Simulation summary

Compound & Space group & Functional & Result \\
\hline
RhPdPt$_{2}$ & P4/mmm, tetragonal & r2SCAN & ε$_{2}$^inter(0.5 eV) 161; ε$_{2}$^inter(0.75 eV) 109; ε$_{2}$^inter(1 eV) 67; ε$_{2}$^inter(1.25 eV) 42; ε$_{2}$^inter(1.5 eV) 33; ε$_{2}$^inter(2 eV) 24 \\
VPd5 & Cmmm & r2SCAN & ⟨μ$_{spin}$(V)⟩ including induced moments 1.44 Bohr magnetons \\
RaAl$_{2}$As$_{2}$O$_{7}$ & R32, rhombohedral & r2SCAN & NN Al–O separation 1.69 angstrom; NN As–O separation 1.78 angstrom; NN Ra–O separation 2.91 angstrom \\
Ti$_{4}$GeN$_{2}$ & Cmcm, orthorhombic & r2SCAN & wavelength of the reflectance dip 430 nm; dip reflectance 41 % \\
BaSrAgGe$_{3}$ & Fmmm, orthorhombic & r2SCAN & spectral reflectance R(λ) at 450 nm 44 %; spectral reflectance R(λ) at 550 nm 43 %; spectral reflectance R(λ) at 633 nm 42 %; spectral reflectance R(λ) at 650 nm 41 % \\
Te8 Tl3 U1 Y3 & R-3m & r2SCAN+rVV10 & theoretical bandgap 0.21 eV \\
yttrium pyrogermanate (Y$_{2}$Ge$_{2}$O$_{7}$) & C2/m, monoclinic & r2SCAN & shear modulus of elasticity 50.0 GPa; Young's modulus E 133 GPa; Poisson's coefficient ν 0.33; crystallographic density D$_{x}$ 4.66 g/cm³; bulk modulus (K) 127 GPa; A^U 1.3 \\
C$_{16}$H$_{16}$N$_{6}$O$_{8}$ & C2, monoclinic & r2SCAN+rVV10 & energy spacing of the two uppermost valence bands 0.15 eV \\